Simulation summary

Q: What does r2SCAN+rVV10 give for a zero-bias junction of w-ZnO(0001) with Ta-terminated TaC(111) on both sides (single-domain film of 8 cation layers, rocksalt TaC strained to the film lattice) (remark: not checked against measurements; an interface reacted)?
A: The out-of-plane strain at the film centre with respect to bulk constrained to the same in-plane lattice is 0.3 %.